Formula; Space group; Case; Theory; Remark; Result; measured
InPd4Sc2Y (10-10); #166; t_film = 6.7 Å; MACE-MPA-0 (machine-learned potential); -; surface energy per unit area 1.10 J/m²; -
HgBr2 (mercuric bromide); #164; Br_i[0] center, 27 atoms/cell; r2SCAN+D3(BJ); -; maximum host-atom displacement 1.954 Å; -
Bi3PtNi; #11; -; MACE-MPA-0 (machine-learned potential); -; bulk modulus B 58 GPa; -
Pd4MgSr2Si3; #115; -; r2SCAN; -; "unit-cell parameter a 4.332 Å; lattice constant c 10.20 Å"; -
A15 molybdenum; -; -; LDA; -; calculated E_g 0.00 eV; Mo (phase not stated): band gap 0 eV (a metal, no gap)
Rh3CoAs4S4; #146; -; DSH; -; calculated E_g 1.58 eV; -
Cu2YLa (110); #225; t_film = 12.4 Å; r2SCAN; -; "mean distance to the closest neighbouring atom 2.923 Å; separation of the film's two opposite outermost atomic planes 10.58 Å; shortest interatomic distance d_min 2.870 Å"; -
Ir2I5Br; #8; -; TASK; -; calculated E_g 1.73 eV; -
RhAl3; P63/mmc; (11-20) surface, 10.6 Å film; HSE06; doubtful: it includes the strain energy of another functional's geometry; surface energy per unit area 1.32 J/m²; -
WSTe; #186; -; PET-OMat-S+D3(BJ) (machine-learned potential); -; volume 20.6 Å³/atom; -
HfPtAl; P-62m; (10-10) surface, 18.4 Å film; r2SCAN; -; surface energy per unit area 2.25 J/m²; -
Al3MnY3Ge2; #189; -; PBEsol; not the ground state; net magnetic moment μ 0.18 μ_B/atom; -
Ga2MgSrBaAs4; #8; -; r2SCAN; -; heat of formation -0.86 eV per atom; -
LiNaTe (100); #129; t_film = 9.0 Å; r2SCAN; -; ionisation energy 4.68 eV; -
tetragonal potassium manganese fluoride; #140; Cr_Mn center, 1 of 8 replaced; r2SCAN; -; "calculated widest band gap in the vicinity of the Fermi level 1.222 eV; calculated gap between the highest occupied and lowest unoccupied levels 1.179 eV"; -
Pd2GeO6; -; two-dimensional (2D) nanosheet; PBEsol; -; ionisation energy 7.84 eV; -
Pb5Se2Te3; I4/mmm; (100) surface, 4.5 Å film; HSE12; doubtful: it includes the strain energy of another functional's geometry; surface energy per unit area 0.16 J/m²; -
AgC2O2; #14; P_C center (site 2 of 2), x_P = 6.25%; sX-LDA; -; "calculated gap between the highest occupied and lowest unoccupied levels 1.303 eV; total magnetization of the cell 1 Bohr magnetons; largest local spin magnetic moment μ_spin 0.219 Bohr magnetons"; -
Pd4Mo4WV7; #107; -; PBEsol; -; "arithmetic mean of the Voigt and Reuss shear moduli 81.01 GPa; E_VRH 217.2 GPa; mixing energy relative to V2MoPd and W2MoPd in the P4/nmm structure -27.98 meV per atom; Poisson's ratio (Voigt–Reuss–Hill average) 0.341; polycrystalline P-wave velocity 5.814 km/s; shear sound speed (polycrystalline) 2.859 km/s"; -
Ni2Co4PdPt5; #44; -; PET-OMat-S (machine-learned potential); -; "arithmetic mean of the Voigt and Reuss shear moduli 93.76 GPa; E_VRH 237.8 GPa; highest Γ-point phonon frequency of the simulation cell 234.7 cm^-1; Poisson's ratio (Voigt–Reuss–Hill average) 0.268; polycrystalline P-wave velocity 4.461 km/s; shear sound speed (polycrystalline) 2.511 km/s"; -
TaVGe; P4/nmm; (100) surface, 8.9 Å film; MGGAC; -; calculated E_g 0.00 eV; -
TlKCl4 (101); #88; t_film = 12.6 Å; TPSS; -; ionisation energy 7.24 eV; -
Ge4Si11C; #8; -; LDA; -; DOS within ~0.4 eV of E_F 0.077 states/eV per atom; -
CuCa2Ge2 (010); #12; t_film = 4.3 Å; PBEsol; -; surface energy per unit area 1.08 J/m²; -
PtRu (110); #123; t_film = 9.5 Å; r2SCAN; -; vacuum work function 5.30 eV; -
Li2SnF6 (lithium hexafluorostannate); #136; -; LDA; -; volume 10.7 Å³/atom; -
AuPtTi6; #200; Ti_Au[0] center, 32 atoms/cell; r2SCAN; -; "mean radial displacement of the defect's first coordination shell (positive outward) 0.014 Å; maximum host-atom displacement 0.030 Å"; -
Sr2Pt4CuAl3; P-4m2; -; r2SCAN; -; "unit-cell parameter a 4.342 Å; lattice constant c 10.26 Å"; -
AlZn2Y4Mg (10-10); #166; t_film = 7.3 Å; r2SCAN+D3(BJ)-ATM; -; surface energy per unit area 1.36 J/m²; -
TaCsI6; #15; -; r2SCAN-L; -; "calculated widest band gap in the vicinity of the Fermi level 1.247 eV; calculated gap between the highest occupied and lowest unoccupied levels 1.247 eV"; -
PdIrNb2Si2; #26; -; LDA; doubtful: it includes the strain energy of another functional's geometry; heat of formation -0.81 eV per atom; -
CuPS; #62; -; r2SCAN; -; volume 17.3 Å³/atom; -